Simulation summary

crystal	space group	system	method	remark	result
Li2CrO2F	P-3m1	Hg substituting for Li, 1 in 8	rev-vdW-DF2	not the ground state; doubtful: the moment doesn't fit the electron count, so bands are partly filled on this k-mesh	calculated widest gap near the Fermi level 0.768 eV; calculated gap between filled and empty levels 0.000 eV
AlGa2NP2	I-4m2	mercury substitutional on aluminum, 1 in every 5 substituted	HSE06	-	calculated widest gap near the Fermi level 1.005 eV; calculated gap between filled and empty levels 0.000 eV
tialite (TiAl2O5)	-	ruthenium substitutional on titanium, 25% Ru-doped	LDA	doubtful	calculated widest gap near the Fermi level 0.967 eV
AlAgGeS4	I-4	neutral vacancy on the aluminum sublattice, simulation box of 35 atoms	HSE06	doubtful: the run may have ended in a false, metastable or unconverged electronic or spin state	calculated widest gap near the Fermi level 3.086 eV; calculated gap between filled and empty levels 0.000 eV
ZrHf2S4Se2	P1	-	r2SCAN+D3(BJ)	-	calculated widest gap near the Fermi level 1.066 eV; calculated gap between filled and empty levels 1.066 eV
Mg4AlNbO8	F-43m	neutral Mg vacancy, 56-atom cell	HSE06	-	calculated widest gap near the Fermi level 3.922 eV; calculated gap between filled and empty levels 0.621 eV; net spin moment of the cell 2 μB; largest spin moment on one atom 0.495 μB
Cs2MoOBr5	I4mm	N substituting for O, 1 in 4	HSE06	doubtful	calculated widest gap near the Fermi level 1.633 eV
Ga2B3P5	Imm2	-	HSE06	-	calculated widest gap near the Fermi level 0.772 eV; calculated gap between filled and empty levels 0.772 eV